Computed values

Task: estimate the DFT (PBEsol) result for YGa2AlN4 (No. 6) (uniaxial strain ε = +1.6% along [100]).
Answer: total energy per atom referenced to zero strain 1.708 meV/atom and applied uniaxial stress (σ > 0 for tension) 2.899 GPa